Task: estimate the r2SCAN result for Sc₂Zr (P6₃/mmc).
Answer: magnetization M 0.31 Bohr magnetons per atom

Q: What does r2SCAN give for Mg3MnNi4 (Im-3m)?
A: The magnetization M is 0.68 Bohr magnetons per atom.